At the LAK on r²SCAN geometries level, a Ga atom (bonded to 5 O at 1.90 to 2.02 Å) in amorphous phase of InGaZnO$_4$ (270 K/ps quench) (pristine structure from quench run 6) (remark: such values missed their lab check; a learned potential made the glass) shows a ⁷¹Ga quadrupolar coupling constant C_Q of 18.4 MHz.

According to HSE06 on r²SCAN geometries, a Ga atom (bonded to 4 O at 1.82 to 1.89 Å) (the 3rd highest in coupling of 3 such) in amorphous indium gallium zinc oxide with an atomic ratio of In:Ga:Zn = 1:3:2 (pristine structure from quench run 1) (remark: such values missed their lab check; a learned potential made the glass) has a ⁷¹Ga quadrupolar coupling constant C_Q of 17.1 MHz.

At the LAK on r²SCAN geometries level, a Ga atom (bonded to 4 O at 1.82 to 1.93 Å) in amorphous indium gallium zinc oxide with an atomic ratio of In:Ga:Zn = 3:1:2 (pristine structure from quench run 2) (remark: such values missed their lab check; a learned potential made the glass) shows a ⁷¹Ga quadrupolar coupling constant C_Q of 21.5 MHz.

At the HSE06 on r²SCAN geometries level, a Ga atom (bonded to 4 O at 1.81 to 1.89 Å) (the lower in coupling of 2 such) in amorphous indium gallium zinc oxide with an atomic ratio of In:Ga:Zn = 2:2:1 (pristine structure from quench run 6) (remark: such values missed their lab check; a learned potential made the glass) shows a ⁷¹Ga quadrupolar coupling constant C_Q of 16.6 MHz.

At the LAK on r²SCAN geometries level, a Ga atom (neighbours O at 1.79, 1.82 and 1.87 Å; H at 1.77 Å; nearest metal In at 3.18 Å; 1.77 Å from the defect) at an O vacancy holding two H (charge +2; as one H on metal and a hydroxyl; the missing O was bonded to 2 Ga and 1 Zn; nearest metals Ga at 1.8 Å, Zn at 1.9 Å, Ga at 2.0 Å, Ga at 3.2 Å and Ga at 3.4 Å) in amorphous In-Ga-Zn oxide (In:Ga:Zn = 1:1:4) (remark: such values missed their lab check; a learned potential made the glass) shows a ⁷¹Ga quadrupolar coupling constant C_Q of 22.7 MHz and an electric field gradient asymmetry parameter of 0.68.

According to HSE06 on r²SCAN geometries, a Ga atom (bonded to 4 O; 2.94 Å from the defect) at interstitial H (charge -1; as H on metal; nearest metals Ga at 1.6 Å, In at 2.4 Å, Zn at 2.9 Å, Ga at 2.9 Å and Ga at 3.0 Å) in amorphous indium gallium zinc oxide with an atomic ratio of In:Ga:Zn = 1:3:6 (remark: such values missed their lab check; a learned potential made the glass; usually not the lowest form at this charge) has a ⁷¹Ga quadrupolar coupling constant C_Q of 16.3 MHz.

At the LAK on r²SCAN geometries level, a Ga atom (bonded to 5 O; 2.57 Å from the defect) at interstitial H (charge -1; as a hydroxyl; nearest metals Ga at 2.3 Å, Ga at 2.5 Å, Ga at 2.6 Å, Zn at 3.1 Å and Zn at 3.1 Å) in amorphous Ga-Zn-O with Ga:Zn = 1:2 (remark: such values missed their lab check; a learned potential made the glass; metals trap two of the electrons, and in HSE06 such forms are almost never as stable as charge +1) shows a ⁷¹Ga quadrupolar coupling constant C_Q of 12.7 MHz.

According to r2SCAN meta-GGA, a Ga atom (bonded to 4 O; 3.37 Å from the defect) at an O vacancy holding one H (charge -1; as H on metal; the missing O was bonded to 3 Ga; nearest metals Ga at 1.5 Å, Ga at 1.6 Å, Ga at 2.1 Å, Ga at 2.7 Å and Ga at 3.4 Å) in amorphous indium gallium zinc oxide with an atomic ratio of In:Ga:Zn = 1:4:1 (remark: such values missed their lab check; a learned potential made the glass; metals trap two of the electrons, and in HSE06 such forms are almost never as stable as charge +1) has a ⁷¹Ga quadrupolar coupling constant C_Q of -17.6 MHz and an electric field gradient asymmetry parameter of 0.35.

At the r²SCAN with semicore states level, a Ga atom (bonded to 5 O at 1.83 to 2.15 Å) (the higher in coupling of 2 such) in amorphous form of Ga$_2$O$_3$ (pristine structure from quench run 2) (remark: such values missed their lab check; a learned potential made the glass; the sign means little, as η is near 1) shows a ⁷¹Ga quadrupolar coupling constant C_Q of 12.8 MHz.

According to r²SCAN with semicore states, a Ga atom (bonded to 4 O at 1.81 to 1.89 Å) (the lower in coupling of 2 such) in amorphous In-Ga oxide (In:Ga = 1:1) (defect-free, quenched sample 2) (remark: such values missed their lab check; a learned potential made the glass) has a ⁷¹Ga quadrupolar coupling constant C_Q of -28.1 MHz.

According to r2SCAN meta-GGA, a Ga atom (bonded to 4 O at 1.83 to 1.90 Å) (the lower in coupling of 2 such) in amorphous indium gallium zinc oxide with an atomic ratio of In:Ga:Zn = 2:1:1 (pristine structure from quench run 7) (remark: such values missed their lab check; a learned potential made the glass) has a ⁷¹Ga quadrupolar coupling constant C_Q of 18.5 MHz and an electric field gradient asymmetry parameter of 0.88.

According to HSE06 on r²SCAN geometries, a Ga atom (bonded to 4 O; 3.82 Å from the defect) at an O vacancy (charge 0; the missing O was bonded to 3 In and 1 Ga; nearest metals In at 1.9 Å, In at 2.2 Å, In at 2.5 Å, Ga at 3.1 Å and Ga at 3.5 Å) in amorphous In-Ga-O with In:Ga = 3:1 (remark: such values missed their lab check; a learned potential made the glass; it may ionize in a larger cell; includes a lasting rearrangement of the glass) has a ⁷¹Ga quadrupolar coupling constant C_Q of -9.0 MHz.